{"formula": "chalcopyrite copper indium disulfide", "sg": "#122", "case": "(110) surface, 3.9 Å film", "xc": "DFT-PBE", "remark": "doubtful: it includes the strain energy of another functional's geometry", "E_surf [J/m2]": 0.32}
{"formula": "MnP-type PtGe", "sg": "Pnma", "case": "(100) surface, 5.7 Å film", "xc": "MACE-MPA-0 (machine-learned potential)", "E_surf [J/m2]": 1.18}
{"formula": "zirconium mononitride", "sg": "#194", "case": "(10-10) surface, 5.5 Å film", "xc": "DFT-PBEsol", "E_surf [J/m2]": 1.65}
{"formula": "α-titanium", "case": "(0001) surface, 13.9 Å film", "experiment": "Ti (P63/mmc): mean surface energy = 1.7 J/m²", "xc": "MACE-MPA-0 (machine-learned potential)", "E_surf [J/m2]": 1.87}
{"formula": "RuCoNi", "sg": "#156", "case": "(11-20) surface, 5.2 Å film", "xc": "MACE-MPA-0 (machine-learned potential)", "E_surf [J/m2]": 2.38}
{"formula": "TaMoC2", "sg": "#187", "case": "(11-20) surface, 4.4 Å film", "xc": "DFT-r2SCAN", "E_surf [J/m2]": 3.17}
{"formula": "ThPb", "sg": "R-3m", "case": "(11-20) surface, 5.2 Å film", "xc": "r2SCAN+SOC", "remark": "doubtful: it includes the strain energy of another functional's geometry", "E_surf [J/m2]": 0.94}
{"formula": "NiIn2", "sg": "#140", "case": "(101) surface, 4.2 Å film", "xc": "DFT-PBE", "E_surf [J/m2]": 0.72}
{"formula": "Fe2CoNi", "sg": "#123", "case": "(110) surface, 6.2 Å film", "xc": "MEAM (force field)", "E_surf [J/m2]": 2.12}
{"formula": "InAlPAs", "sg": "#160", "case": "(11-20) surface, 6.1 Å film", "xc": "PET-MAD-S 1.6 (machine-learned potential)", "E_surf [J/m2]": 0.74}
{"formula": "Pb2SSe", "sg": "P4mm", "case": "(110) surface, 18.4 Å film", "xc": "PET-OMAD-S (machine-learned potential)", "E_surf [J/m2]": 0.21}
{"formula": "Re2AlB2", "sg": "#65", "case": "(110) surface, 11.7 Å film", "xc": "DFT-PBE", "remark": "doubtful: it includes the strain energy of another functional's geometry", "E_surf [J/m2]": 2.71}
{"formula": "gallium(III) nitride", "case": "(10-10) surface, 8.4 Å film", "xc": "SevenNet-0 (machine-learned potential)", "E_surf [J/m2]": 1.46}
{"formula": "rutile TiO2", "sg": "P42/mnm", "case": "(100) surface, 9.2 Å film", "experiment": "TiO2 (rutile, P42/mnm): mean surface energy = 2.2 J/m² (surface enthalpy)", "xc": "DFT-PBEsol", "E_surf [J/m2]": 0.80}
{"formula": "rock-salt zinc(II) oxide", "sg": "#225", "case": "(001) surface, 10.7 Å film", "xc": "DFT-PBE", "remark": "doubtful: it includes the strain energy of another functional's geometry", "E_surf [J/m2]": 0.52}
{"formula": "manganese disulphide", "sg": "#227", "case": "(001) surface, 9.3 Å film", "xc": "SevenNet-0 (machine-learned potential)", "E_surf [J/m2]": 0.31}
{"formula": "ZrTi2N3", "sg": "Immm", "case": "(010) surface, 6.5 Å film", "xc": "PET-OMat-S (machine-learned potential)", "E_surf [J/m2]": 1.10}
{"formula": "hexagonal lutetium(III) oxide", "case": "(0001) surface, 5.7 Å film", "xc": "PBE+D3(BJ)", "remark": "doubtful: it includes the strain energy of another functional's geometry", "E_surf [J/m2]": 1.01}
{"formula": "NbMo5", "sg": "#65", "case": "(010) surface, 8.9 Å film", "xc": "DFT-PBEsol", "E_surf [J/m2]": 3.00}
{"formula": "WMoSi4", "sg": "#65", "case": "(010) surface, 11.7 Å film", "xc": "vdW-DF-cx", "remark": "doubtful: it includes the strain energy of another functional's geometry", "E_surf [J/m2]": 2.88}
{"formula": "Li2Mg", "sg": "#63", "case": "(100) surface, 7.3 Å film", "xc": "BLYP", "E_surf [J/m2]": 0.47}
{"formula": "L12 YIn3", "case": "(111) surface, 5.3 Å film", "xc": "PET-MAD-S 1.6 (machine-learned potential)", "E_surf [J/m2]": 0.84}
{"formula": "In3AsP2", "sg": "#99", "case": "(110) surface, 8.5 Å film", "xc": "DFT-PBEsol", "remark": "doubtful: it includes the strain energy of another functional's geometry", "E_surf [J/m2]": 0.47}
{"formula": "CaMgSi", "sg": "P-6m2", "case": "(11-20) surface, 6.9 Å film", "xc": "vdW-DF-C09", "remark": "doubtful: it includes the strain energy of another functional's geometry", "E_surf [J/m2]": 1.15}